Simulation summary

the gas-phase dissociative electron attachment e⁻ + Mo(C4H6)(CO)4 → Mo(C4H6)(CO)3⁻ + CO, ligand: butadiene; r2SCAN-D4//ωB97X-D3(BJ) (remark: not checked against measurements); Eth (thermochemical, 0 K) -0.36 eV
the gas-phase dissociative electron attachment e⁻ + CH2FCF3 → CF3⁻ + CH2F, parent molecule: 1,1,1,2-tetrafluoroethane; ωB97M-V//ωB97X-D3(BJ) (remark: not checked against measurements); Eth (thermochemical, 0 K) 2.36 eV
the gas-phase ion-pair formation e⁻ + GaMe3(NCMe) → GaMe2(NCMe)⁺ + CH3⁻ + e⁻, NCMe: acetonitrile; r2SCAN-D4//ωB97X-D3(BJ) (remark: not checked against measurements); Eth (thermochemical, 0 K) 7.89 eV
ionizing electron collision that splits a free HfCl molecule to give Cl + Hf⁺ + 2e; B2GP-PLYP-D3(BJ)//ωB97X-D3(BJ) (remark: not checked against measurements; includes a large, rough spin-orbit shift; spin-contaminated; an atom's spin-orbit lowering may be too small); Eth (thermochemical, 0 K) 11.58 eV
the gas-phase dissociative ionization e⁻ + TaCl4I → TaCl3I + Cl⁺ + 2 e⁻; r2SCAN-D4//ωB97X-D3(BJ) (remark: not checked against measurements); Eth (thermochemical, 0 K) 16.74 eV
OAc⁻ + Ga(OAc) fragmentation channel in DEA to gaseous Ga(OAc)2; ωB97M-V//ωB97X-D3(BJ) (remark: not checked against measurements); Eth (thermochemical, 0 K) -0.93 eV
the gas-phase dissociative electron attachment e⁻ + AuO → Au⁻ + O; PBE0-D3(BJ)//ωB97X-D3(BJ) (remark: not checked against measurements; includes a large, rough spin-orbit shift); Eth (thermochemical, 0 K) 0.15 eV
electron-induced dipolar dissociation of gaseous HCHO into H⁻ and HCO⁺; PBE0-D3(BJ)//ωB97X-D3(BJ) (remark: not checked against measurements); Eth (thermochemical, 0 K) 11.43 eV